{"formula": "C", "sg": "Fd-3m", "case": "Hg on C's site, charge -1, spin 1/2, about C3v symmetry, nucleus: C with 4 C at 1.52 to 1.55 Å, 2.28 Å from the atom with the most spin, mean of 3 alike", "xc": "PBEsol on HSE06 geometries", "remark": "a mean over unlike nuclei or directions", "A_iso(¹³C) [MHz]": 29.8, "b(¹³C) (where A∥ = a + 2b) [MHz]": 3.70, "local spin population from Voronoi analysis [electrons]": 0.030}
{"formula": "4H-silicon carbide", "case": "complex formed by a vanadium-on-silicon substitution and a hydrogen interstitial defect, 4H polytype, charge 0, spin 1, on the quasi-cubic site of Si, about Cs symmetry, nucleus: C with 3 Si at 1.84 Å and 1 V at 1.97 Å, 1.97 Å from the atom with the most spin, mean of 2 alike", "xc": "HSE06 hybrid DFT", "A_iso(¹³C) [MHz]": -11.0, "b(¹³C) (where A∥ = a + 2b) [MHz]": 1.50, "local spin population from Voronoi analysis [electrons]": -0.005, "l = 0 projected spin population in the atom's PAW sphere [electrons]": -0.004, "site-projected net spin of p character (PAW sphere) [electrons]": -0.019}